| Formula | Space group | System | Theory | Remark | Result | experiment |
|---|---|---|---|---|---|---|
| stannite-type CZGS | - | +3% shear deformation between [001] and [100] | PBEsol | - | calculated min. direct gap 0.427 eV | unstrained Cu2ZnGeS4 (stannite, I-42m): band gap 2.25 eV (300 K, direct) |
| LiNbRhIn | F$\bar{4}$3m, no. 216 | - | HSE06 | - | E$_f$ -0.52 eV per atom | - |
| BaMoAsO$_6$ | P312, no. 149 | - | HSE06 | - | calculated band-gap energy 1.56 eV | - |
| Ag$_2$MnTeO$_6$ | R3, no. 146 | - | SevenNet-0+D3(BJ) (machine-learned potential) | - | bulk elastic modulus 90 GPa | - |
| Na$_2$SrBe$_2$F$_8$ | R$\bar{3}$m, no. 166 | - | r²SCAN+rVV10 | - | CBM effective mass 0.56 m_e | - |
| Hg$_3$SnTe$_3$S | Cm, no. 8 | - | r²SCAN | - | mean distance between the mercury site and the 6 closest atoms 3.084 Å | - |
| Sc$_2$BiSbO$_6$ | R3, no. 146 | - | r²SCAN | - | cell volume per atom 14.5 Å³ per atom | - |
| Pd$_2$C | I4/mcm, no. 140 | - | r²SCAN | doubtful | E$_f$ 0.85 eV per atom | - |
| B$_3$AlAs$_4$ | Amm2, no. 38 | - | PBEsol | - | frequency of the lowest Γ-point optical mode (negative values denote imaginary frequencies) 69.49 1/cm | - |
| La$_6$C$_2$SnSb | Fm$\bar{3}$m, no. 225 | - | r²SCAN | - | electronic DOS in a window of about ±0.2 eV centered on the Fermi energy 0.610 states/eV per atom; Voigt–Reuss–Hill shear modulus 42.69 GPa; isotropic Young's modulus in the Voigt–Reuss–Hill (VRH) scheme 105.5 GPa; elastic stiffness constant C$_{11}$ 138.1 GPa; elastic stiffness constant C$_{12}$ 30.69 GPa; elastic stiffness constant C$_{44}$ 36.60 GPa | - |
| BaLuCuCoO$_5$ | P4mm, no. 99 | - | PBEsol | - | electronic DOS in a window of about ±0.2 eV centered on the Fermi energy 0.475 states/eV per atom; degree of spin polarisation around E$_F$ -30.93 %; largest local magnetic moment (spin contribution) 0.150 Bohr magnetons | - |
| Pb3Zn2STe4 | R3m | - | HSE06 | doubtful: it includes the strain energy of another functional's geometry | E$_f$ -0.39 eV per atom | - |